DFT results

optPBE-vdW gives V(H)^{0} in K2MgCoH6 in P-3 (calculated in a cell of 30 atoms) a density of states within about 0.4 eV of the Fermi level of 0.234 states/eV per atom.
PBEsol gives the (100) surface of GaAl4P2As3 in Imm2 (4.0 Å film) a surface energy of 0.69 J/m².
r2SCAN predicts that Nb5Te4(101) surface in I4/m (slab thickness = 13.7 Å) has a mean distance to the nearest neighbour of 2.782 Å, a distance between the film's outermost nuclei of 12.99 Å and a shortest distance between two atoms of 2.681 Å.
WC gives Ga(Ta) in Ta2N in P-31m (Ga doping level: 16.7%) a density of states within about 0.4 eV of the Fermi level of 0.351 states/eV per atom.
r2SCAN gives AgCuF6(10-10) surface in R-3 (slab thickness = 4.5 Å) a magnetic moment of 0.00 μB per atom.
PBEsol gives LiLuTe2(11-20) surface in P-3m1 (slab thickness = 8.4 Å) an electron affinity of 3.68 eV.
PET-OMat-S (machine-learned potential) gives ZnCdIn2Ga2Se4Te4 in C2 a formation energy of -0.49 eV per atom.
LDA predicts that K2ICl in P4/mmm has a bulk modulus of 18 GPa.
LDA gives Hf2PSe2 in R-3m a volume of 20.7 Å³ per atom.
r2SCAN predicts that V(S)^{0} in NiPS in Pca21 (vs. pure elements, 24 atoms/cell) has a formation energy of 1.88 eV.
HSE06 predicts that Br substituting for Te in CdHg3SeTe3 in R3m (1 in 12) has a computed widest gap near the Fermi level of 0.366 eV and a computed gap between filled and empty levels of 0.000 eV.
RS-DDH predicts that beta-Al2TiO5 has a computed widest gap near the Fermi level of 5.681 eV and a computed gap between filled and empty levels of 5.681 eV.
vdW-DF2 gives the (001) surface of TiMoSi in Pnma (4.0 Å film) (remark: doubtful: it includes the strain energy of another functional's geometry) a surface energy of 2.00 J/m².
r2SCAN gives Zr8Au(100) surface in I4/mmm (slab thickness = 14.3 Å) a work function of 3.41 eV.
HSE06 predicts that Au substituting for Ag (10-fold site) in CaAg6Ga4 in P-6m2 (1 in 18) (remark: doubtful: it includes the strain energy of another functional's geometry) has a substitution energy of -0.54 eV.
PBEsol predicts that Mn(Fe) in FePd2Ni5 in Pbam (substituted fraction x = 1/4) has a lattice constant a of 5.088 Å, a lattice constant b of 10.18 Å, a lattice constant c of 3.610 Å, a mean distance from the doped site to its 12 nearest neighbours of 2.557 Å and a change in volume per atom of 0.290 %.
PBEsol predicts that a (10-10) film of VMoSi (about 12 Å thick (on the ordered crystal's own axes)) has a work function of 4.66 eV.
PBEsol predicts that Ca2Ag in P-62m has a lowest optical phonon at the zone centre (negative if imaginary) of 50.14 cm⁻¹.
PBEsol gives Co4Pd2Ni(11-20) surface in R3m (slab thickness = 6.4 Å) a work function of 4.61 eV.
HISS gives Hf2VS4Te2 in C2/m a computed band gap of 0.00 eV.
PBEsol predicts that HfTaVC2(11-20) surface in R3m (slab thickness = 4.7 Å) has a density of states within about 0.2 eV of the Fermi level of 0.585 states/eV per atom.
LDA predicts that MnGa5 in I4/mcm has a density of states within about 0.4 eV of the Fermi level of 0.650 states/eV per atom, a spin polarisation near the Fermi level of -26.22 % and a largest spin moment on one atom of 1.681 μB.
r2SCAN predicts that Pt(Ag) (next to 3 La and 6 Mg) in MgLaAg in P31m (substituted fraction x = 1/9) has a lattice constant a of 7.878 Å, a lattice constant c of 4.346 Å, a mean distance from the doped site to its 9 nearest neighbours of 2.922 Å and a change in volume per atom of -1.120 %.
PBEsol predicts that HfZrAsP in P-3m1 has a bulk modulus of 143 GPa.
r2SCAN gives AlBP2 in Pmn21 a computed widest gap near the Fermi level of 0.845 eV and a computed gap between filled and empty levels of 0.845 eV.
r2SCAN predicts that the (100) surface of Pd2Al in Pnma (10.8 Å film) has a surface energy of 1.74 J/m².
HSE06+D3 predicts that a sheet of ZrSSe in P2/m (3 layers) has a computed smallest direct gap of 1.379 eV.
r2SCAN+rVV10 predicts that TaCo4Ga3(100) surface in I4/mmm (slab thickness = 4.1 Å) has a magnetic moment of 0.50 μB per atom.
HSEsol predicts that BaIr8P4 in I4/m has a computed band gap of 0.00 eV.
r2SCAN+SOC predicts that Cu(Si) in La4Si2Sb in I-42d (substituted fraction x = 1/8) has a substitution energy of 1.90 eV.
HSE06 predicts that V(As)^{0} in KAs4O6Br in P6/mmm (vs. pure elements, 36 atoms/cell) (remark: doubtful) has a formation energy of 6.51 eV.
r2SCAN+D4 gives AgInS2(100) surface in Pmn21 (slab thickness = 10.3 Å) a surface energy of 0.41 J/m².